At the AMSET without the carriers' screening of phonons (r²SCAN's bands fitted to HSE06's, with spin-orbit coupling) level, chalcopyrite magnesium germanium phosphide shows a μp at 600 K from AMSET of 49 cm2/V·s, a peak thermoelectric power factor (PF) for holes calculated with AMSET at 600 K of 21.2 μW/(cm K²), an AMSET-predicted Seebeck coefficient α at nh = 10¹⁹ cm⁻³ and T = 600 K of 374 uV/K, a p-type zT_max at 600 K for an assumed κ_lat of 0.66, an AMSET hole mobility along the second-best axis at 600 K of 43 cm2/V·s and a polar optical phonon scattering rate of holes in the pure crystal at 600 K of 54.1 per ps.